Calculated properties

formula	case	method	remark	result
I41/amd TiO₂ (anatase) as a freestanding (100) slab 8 cation layers thick	2×1 cell, with 7 H2O taken up on each face per 72 Å² cell	one-shot HSE06 on r2SCAN+rVV10 orbitals and geometries	this method missed its lab check; some molecules are loosely bound and turn easily; sensitive to the arrangement of H; the k-mesh can miss a band edge	ionisation potential from the bulk valence band maximum averaged over the two faces 7.32 eV
substrate-free HfO₂ film 5 cation layers thick, cut parallel to the (1̄11) plane of the monoclinic P21/c crystal	with 6 H2O taken up on each face per 44 Å² cell	r2SCAN+rVV10	the same calculation in HSE06 missed its lab check; some molecules are loosely bound and turn easily; sensitive to the arrangement of H; the k-mesh can miss a band edge	ionisation potential from the bulk valence band maximum averaged over the two faces 5.73 eV
substrate-free Hf₀.₅Zr₀.₅O₂ film 6 cation layers thick, cut parallel to the (100) plane of the monoclinic P21/c crystal	Hf and Zr in alternate planes, with 1 HF taken up on each face per 27 Å² cell	r2SCAN+rVV10	not checked against measurements; sensitive to the arrangement of H; the k-mesh can miss a band edge	two-surface average ionization energy (IE) 8.32 eV; electron affinity averaged over both surfaces 3.92 eV; calculated band gap (counting any surface states) 4.40 eV
a free-standing (110) film of 6 cation layers cut from tetragonal (P42/nmc) ZrO2	indexed on a 3.6 × 3.6 × 5.2 Å cell, with 4 H2O taken up on each face per 26 Å² cell	HSE06 on r2SCAN+rVV10 geometries	not checked against measurements; some molecules are loosely bound and turn easily; sensitive to the arrangement of H; the k-mesh can miss a band edge	two-surface average ionization energy (IE) 7.34 eV; electron affinity averaged over both surfaces 1.56 eV; calculated band gap (counting any surface states) 5.78 eV
wurtzite GaN (112̄0) slab model (space group P63mc, 8 cation layers, no substrate)	bare	r2SCAN+rVV10	not checked against measurements; the k-mesh can miss a band edge	two-surface average ionization energy (IE) 6.10 eV; electron affinity averaged over both surfaces 3.95 eV; calculated band gap (counting any surface states) 2.15 eV
free-standing (11-20) film of 4 cation layers cut from hexagonal (P-3m1) La2O3	indexed on a 3.9 × 3.9 × 6.1 Å cell, bare	r2SCAN+rVV10	the same calculation in HSE06 missed its lab check; the k-mesh can miss a band edge	ionisation potential from the bulk valence band maximum averaged over the two faces 4.30 eV